{"compound": "Ga3Pt4La2", "space_group": "Cmce", "method": "r²SCAN", "calculated band-gap energy (incl. SOC) [eV]": 0.00}
{"compound": "Ir2Rh6Mo", "space_group": "C2/m", "method": "r²SCAN", "calculated band-gap energy (incl. SOC) [eV]": 0.00}
{"compound": "Ir3Mg", "space_group": "Cmmm", "method": "r²SCAN", "calculated band-gap energy (incl. SOC) [eV]": 0.00}
{"compound": "SnMg2LaN", "space_group": "P4/mmm", "method": "HSE", "calculated band-gap energy (incl. SOC) [eV]": 0.00}
{"compound": "YbCo6Ge6", "space_group": "P6/mmm", "method": "r²SCAN", "calculated band-gap energy (incl. SOC) [eV]": 0.00}
{"compound": "PtCo2Ti6", "space_group": "Immm", "method": "r²SCAN", "calculated band-gap energy (incl. SOC) [eV]": 0.00}
{"compound": "Bi2Rh2Ba", "space_group": "P2_1/m", "method": "r2SCAN+rVV10", "calculated band-gap energy (incl. SOC) [eV]": 0.00}
{"compound": "CoPt2S4", "space_group": "Imma", "method": "r²SCAN", "calculated band-gap energy (incl. SOC) [eV]": 0.00}
{"compound": "InAuAs2", "space_group": "C2/m", "method": "HSE", "calculated band-gap energy (incl. SOC) [eV]": 0.00}
{"compound": "SnGa12Mg6", "space_group": "R-3", "method": "r²SCAN", "calculated band-gap energy (incl. SOC) [eV]": 0.00}
{"compound": "RhBi2CaO6", "space_group": "P2_1/c", "method": "r²SCAN", "calculated band-gap energy (incl. SOC) [eV]": 0.00}
{"compound": "La3AuAl3", "space_group": "C2/m", "method": "r²SCAN", "calculated band-gap energy (incl. SOC) [eV]": 0.00}
{"compound": "SnGa4In4", "space_group": "I4/mmm", "method": "r²SCAN", "calculated band-gap energy (incl. SOC) [eV]": 0.00}
{"compound": "Ag2SbSeS2", "space_group": "Cmc2_1", "method": "HSE", "calculated band-gap energy (incl. SOC) [eV]": 0.00}
{"compound": "Ga2AuSc8", "space_group": "C2/m", "method": "r²SCAN", "calculated band-gap energy (incl. SOC) [eV]": 0.00}
{"compound": "Pt3TiLa2Si4", "space_group": "P-4m2", "method": "r²SCAN", "calculated band-gap energy (incl. SOC) [eV]": 0.00}